Formula; Space group; Case; Functional; Remark; Result
Na₃Sb; Pmm2; lattice fixed to that of Ag₃Sb; WC; doubtful; density of states within about 0.2 eV of the Fermi energy 0.257 states/eV per atom
Sn4C3Ge; P3m1; +0.75% uniaxial strain along [0001]; DFT (LDA); -; density of states within about 0.2 eV of the Fermi energy 0.252 states/eV per atom
WC-type MoN; -; +2% uniaxial strain parallel to [11̄00]; DFT-PBE; -; "density of states within about 0.2 eV of the Fermi energy 0.569 states/eV per atom; average Fermi velocity 5.998 10⁵ m/s; E_strain 6.260 meV/atom; σ_uniaxial (tensile > 0) 9.868 GPa"
BePbSTe; R3m; -; vdW-DF-cx; doubtful; density of states within about 0.2 eV of the Fermi energy 0.257 states/eV per atom
VMoS₄; -; 2D sheet; DFT-PBEsol; -; "density of states within about 0.2 eV of the Fermi energy 0.401 states/eV per atom; DOS spin polarization near EF 15.06 %; highest spin magnetic moment among all atomic sites 0.555 μ_B"
PtGe; F4̄3m; -; LDA (VWN); -; "density of states within about 0.2 eV of the Fermi energy 0.425 states/eV per atom; average Fermi velocity 9.361 10⁵ m/s"
InGe; I4̄m2; -; DFT-PBEsol; -; "density of states within about 0.2 eV of the Fermi energy 0.491 states/eV per atom; average Fermi velocity 10.52 10⁵ m/s"
NbO₂; I4₁/amd; -; DFT (LDA); -; density of states within about 0.2 eV of the Fermi energy 0.255 states/eV per atom